{"formula": "one Sn atom replacing one Si atom 1.5 Å under the Si-terminated (011) face of IrSi", "case": "cell edges b₀ < a₀ < c₀", "xc": "rev-vdW-DF2", "remark": "metastable, as the impurity lies lower away from the site", "height of the tin atom over the uppermost atoms of the pristine surface [angstrom]": -1.58, "Sn displacement from the ideal lattice site [angstrom]": 0.28, "r(Sn–nearest Ir) [angstrom]": 2.60, "r(Sn–nearest Si) [angstrom]": 2.75, "q_Bader(Sn) [e]": 0.83, "maximum host-atom displacement [angstrom]": 0.42}
{"formula": "Sn_Ru in the first atomic plane of stepped Ru(10-15)", "xc": "rev-vdW-DF2", "height of the tin atom over the uppermost atoms of the pristine surface [angstrom]": 0.38, "Sn displacement from the ideal lattice site [angstrom]": 0.38, "r(Sn–nearest Ru) [angstrom]": 2.80, "q_Bader(Sn) [e]": 0.28, "maximum host-atom displacement [angstrom]": 0.10}
{"formula": "one Sn atom filling a monovacancy 1.5 Å beneath the W(100) surface", "xc": "rev-vdW-DF2", "height of the tin atom over the uppermost atoms of the pristine surface [angstrom]": -0.92, "Sn displacement from the ideal lattice site [angstrom]": 0.56, "r(Sn–nearest W) [angstrom]": 2.94, "q_Bader(Sn) [e]": -0.12, "maximum host-atom displacement [angstrom]": 0.77}
{"formula": "one Sn atom filling a monovacancy 4.4 Å beneath the Mo(110) surface", "xc": "rev-vdW-DF2", "height of the tin atom over the uppermost atoms of the pristine surface [angstrom]": -4.37, "Sn displacement from the ideal lattice site [angstrom]": 0.00, "r(Sn–nearest Mo) [angstrom]": 2.80, "q_Bader(Sn) [e]": -0.14, "maximum host-atom displacement [angstrom]": 0.09}